Computed values

We ran r2SCAN on CdCrO3(SO4) (#2) and found that its shear elastic modulus is 11.8 GPa and its E is 30.3 GPa.

When MoGeSi (Pnma) is calculated with r2SCAN, the shear elastic modulus is 140 GPa and the E is 336 GPa.

We ran r²SCAN+rVV10 on Tl2HgTe2 (thallium mercury telluride) (#14) and found that its shear elastic modulus is 5 GPa and its E is 15 GPa.

When dimolybdenum nitride (Mo2N) (#58) is calculated with PBE, the shear elastic modulus is 133 GPa and the E is 346 GPa. Experimentally, Mo2N (fcc, Fm-3m) has a Young's modulus of 401 GPa (film, nanoindentation).

We ran PBE on intermetallic Ti2Ga3 (#83) and found that its shear elastic modulus is 69.6 GPa and its E is 172 GPa.

We ran r2SCAN on KIr2Si2 (potassium iridium silicide) (#139) and found that its shear elastic modulus is 58 GPa and its E is 131 GPa.

When Au2Sb3 (gold antimonide) (#166) is calculated with r²SCAN+rVV10, the shear elastic modulus is 24 GPa and the E is 66 GPa.

We ran r2SCAN on GdCrB4 (Cmmm) and found that its shear elastic modulus is 205.8 GPa and its E is 459 GPa.

We ran r²SCAN+rVV10 on Ag3Au2In5Se10 (silver gold indium selenide) (#5) and found that its shear elastic modulus is 12 GPa and its E is 31 GPa.

When ZrMnP (zirconium manganese phosphide) (#62) is calculated with r2SCAN, the shear elastic modulus is 111 GPa and the E is 271 GPa.

When Lu2CuPS2 (#5) is calculated with r2SCAN, the shear elastic modulus is 50 GPa and the E is 124 GPa.

When LiCrO2 (Fd-3m) is calculated with r2SCAN, the shear elastic modulus is 91.8 GPa and the E is 228 GPa.

We ran r2SCAN on O3-type sodium titanium disulfide and found that its shear elastic modulus is 43 GPa and its E is 106 GPa.

We ran r2SCAN on La2Mo5O2N7 (#123) and found that its shear elastic modulus is 146 GPa and its E is 369 GPa.

We ran r2SCAN on ZrAl4C4 (R3m) and found that its shear elastic modulus is 84 GPa and its E is 219 GPa.

We ran r2SCAN on intermetallic SrCaGa3Al (#156) and found that its shear elastic modulus is 36 GPa and its E is 85 GPa.

When KBi2CuS4 (potassium bismuth copper sulfide) (#36) is calculated with r²SCAN+rVV10, the shear elastic modulus is 23 GPa and the E is 57 GPa.

When intermetallic Zr3Ni2CuGa3 (#189) is calculated with r2SCAN, the shear elastic modulus is 58 GPa and the E is 154 GPa.

We ran r2SCAN on MnPd3O8 (manganese palladium oxide) (#166) and found that its shear elastic modulus is 52 GPa and its E is 133 GPa.

When lutetium sesquisulfide (Lu2S3) (#70) is calculated with PBE, the shear elastic modulus is 34 GPa and the E is 84 GPa.

When RuTa3S6 (ruthenium tantalum sulfide) (#182) is calculated with r2SCAN, the shear elastic modulus is 89 GPa and the E is 214 GPa.

When HfNiB4 (hafnium nickel boride) (#65) is calculated with r2SCAN, the shear elastic modulus is 155 GPa and the E is 387 GPa.

We ran r2SCAN on beryllium silicon nitride (BeSiN2) (#26) and found that its shear elastic modulus is 189 GPa and its E is 450 GPa.

We ran PBE on Pt4CuAl3 (Cmmm) and found that its shear elastic modulus is 75 GPa and its E is 198 GPa.